{"compound": "5-atom Ni cluster on hydroxylated monoclinic HfO2(-111), with 2.3 terminal OH and 2.3 bridging OH per nm²", "system": "prior to any reaction with the substrate", "method": "r2SCAN+rVV10", "remark": "this method missed its lab check", "energy of the heaped or upright form less the flat-lying form [eV]": -0.09}
{"compound": "Bi_5 on bare Si(100)-p(2×2) with tilted (buckled) dimers", "system": "prior to any reaction with the substrate", "method": "rev-vdW-DF2", "remark": "the same calculation in r2SCAN+rVV10 missed its lab check", "energy of the heaped or upright form less the flat-lying form [eV]": 0.86}
{"compound": "Zn cluster with 6 atoms on Rh(111)", "system": "prior to any reaction with the substrate", "method": "PBEsol", "remark": "the same calculation in r2SCAN+rVV10 missed its lab check; a larger cell may hold a lower, longer shape", "energy of the heaped or upright form less the flat-lying form [eV]": 0.97}
{"compound": "Ti_2/β-Si3N4(10-10) with surface NH2 and NH densities of 4.5 and 4.5 nm⁻², respectively", "system": "prior to any reaction with the substrate", "method": "r2SCAN+rVV10", "remark": "this method missed its lab check; may include a change of the surface itself; rests on an intact structure that is metastable against reacting with the surface; the flat form isn't level", "energy of the heaped or upright form less the flat-lying form [eV]": 0.14}
{"compound": "Sb cluster with 4 atoms on Al(111)", "system": "prior to any reaction with the substrate", "method": "r2SCAN+rVV10", "remark": "this method missed its lab check", "energy of the heaped or upright form less the flat-lying form [eV]": 0.58}
{"compound": "Sb_3 cluster on the clean InP(110) surface", "system": "prior to any reaction with the substrate", "method": "rev-vdW-DF2", "remark": "the same calculation in r2SCAN+rVV10 missed its lab check", "energy of the heaped or upright form less the flat-lying form [eV]": 0.54}
{"compound": "cluster of 6 indium atoms on the tungsten (110) surface with half a monolayer of oxygen ordered (2×1) in threefold hollow sites", "system": "prior to any reaction with the substrate", "method": "PBEsol", "remark": "the same calculation in r2SCAN+rVV10 missed its lab check; a larger cell may hold a lower, longer shape; the flat form isn't level", "energy of the heaped or upright form less the flat-lying form [eV]": 0.30}
{"compound": "a 3-atom Fe cluster on bare TaC(100)", "system": "unreacted with the surface", "method": "RPBE", "remark": "the same calculation in r2SCAN+rVV10 missed its lab check", "energy of the heaped or upright form less the flat-lying form [eV]": 1.68}
{"compound": "a 2-atom Au cluster on Mo(110), with half a layer of O in threefold hollows (2×1)", "system": "unreacted with the surface", "method": "r2SCAN+rVV10", "remark": "this method missed its lab check", "energy of the heaped or upright form less the flat-lying form [eV]": 1.48}
{"compound": "Re_4 cluster on the clean GaAs(110) surface", "system": "prior to any reaction with the substrate", "method": "r2SCAN+rVV10", "remark": "this method missed its lab check; may include a change of the surface itself; an atom lies within the surface; rests on an intact structure that is metastable against reacting with the surface; the flat form isn't level", "energy of the heaped or upright form less the flat-lying form [eV]": 1.02}
{"compound": "a 4-atom Co cluster on α-cristobalite SiO2(101) with 2.4 OSiMe3 and 2.4 OH per nm²", "system": "unreacted with the surface", "method": "rev-vdW-DF2", "remark": "the same calculation in r2SCAN+rVV10 missed its lab check; may include a change of the surface itself; an atom lies within the surface; rests on an intact structure that is metastable against reacting with the surface; the flat form isn't level", "energy of the heaped or upright form less the flat-lying form [eV]": -0.72}
{"compound": "a 6-atom In cluster on Ir(111)", "system": "unreacted with the surface", "method": "r2SCAN+rVV10", "remark": "this method missed its lab check; a larger cell may hold a lower, longer shape", "energy of the heaped or upright form less the flat-lying form [eV]": 1.13}
{"compound": "Al_4 cluster on the clean RuO2(110) surface", "system": "prior to any reaction with the substrate", "method": "PBEsol", "remark": "the same calculation in r2SCAN+rVV10 missed its lab check; a larger cell may hold a lower, longer shape; rests on an intact structure that is metastable against reacting with the surface; the slab's magnetism may be an artefact", "energy of the heaped or upright form less the flat-lying form [eV]": 1.02}
{"compound": "In_4 cluster on monolayer MoSe2", "system": "prior to any reaction with the substrate", "method": "r2SCAN+rVV10", "remark": "this method missed its lab check", "energy of the heaped or upright form less the flat-lying form [eV]": 0.72}
{"compound": "Zn cluster with 4 atoms on a free-standing MoS2 single layer containing V_S at one in 16 top S sites", "system": "prior to any reaction with the substrate", "method": "r2SCAN+rVV10", "remark": "this method missed its lab check; the flat form isn't level", "energy of the heaped or upright form less the flat-lying form [eV]": -0.28}
{"compound": "cluster of 3 Rh atoms on the bare monoclinic ZrO2(-111) surface", "system": "prior to any reaction with the substrate", "method": "rev-vdW-DF2", "remark": "the same calculation in r2SCAN+rVV10 missed its lab check", "energy of the heaped or upright form less the flat-lying form [eV]": 0.10}
{"compound": "Sn cluster with 6 atoms on Pt(111)", "system": "prior to any reaction with the substrate", "method": "PBEsol", "remark": "the same calculation in r2SCAN+rVV10 missed its lab check; a larger cell may hold a lower, longer shape", "energy of the heaped or upright form less the flat-lying form [eV]": 1.72}
{"compound": "Nb_3 cluster on monolayer MoTe2", "system": "prior to any reaction with the substrate", "method": "PBEsol", "remark": "the same calculation in r2SCAN+rVV10 missed its lab check; the heaped form may be barely stable, or a saddle", "energy of the heaped or upright form less the flat-lying form [eV]": 1.07}
{"compound": "Pd_5 cluster on the clean RuAl(110) surface", "system": "prior to any reaction with the substrate", "method": "RPBE", "remark": "the same calculation in r2SCAN+rVV10 missed its lab check", "energy of the heaped or upright form less the flat-lying form [eV]": 1.46}
{"compound": "Re4 on θ-TaN(0001) terminated by a full NH layer in place of the next N", "system": "prior to any reaction with the substrate", "method": "RPBE", "remark": "the same calculation in r2SCAN+rVV10 missed its lab check; a lower flat form between the capping groups may have been missed; rests on an intact structure that is metastable against reacting with the surface; an idealized termination", "energy of the heaped or upright form less the flat-lying form [eV]": -2.66}
{"compound": "Nb_6 on clean tetragonal W2N(001) (β-Mo2N structure)", "system": "prior to any reaction with the substrate", "method": "PBEsol", "remark": "the same calculation in r2SCAN+rVV10 missed its lab check; a larger cell may hold a lower, longer shape; rests on an intact structure that is metastable against reacting with the surface; the surface is metastable, as it has a lower form", "energy of the heaped or upright form less the flat-lying form [eV]": 0.52}
{"compound": "Sb_4 on clean rutile TiO2(110)", "system": "prior to any reaction with the substrate", "method": "PBEsol", "remark": "the same calculation in r2SCAN+rVV10 missed its lab check; depends on the slab's thickness", "energy of the heaped or upright form less the flat-lying form [eV]": -0.61}
{"compound": "cluster of 6 Nb atoms on graphene", "system": "prior to any reaction with the substrate", "method": "rev-vdW-DF2", "remark": "the same calculation in r2SCAN+rVV10 missed its lab check", "energy of the heaped or upright form less the flat-lying form [eV]": -2.33}
{"compound": "a 4-atom Zn cluster on bare wurtzite ZnO(10-10)", "system": "unreacted with the surface", "method": "HSE06+D3(BJ)//r2SCAN+rVV10", "remark": "the same calculation in r2SCAN+rVV10 missed its lab check; the flat form isn't level", "energy of the heaped or upright form less the flat-lying form [eV]": -0.12}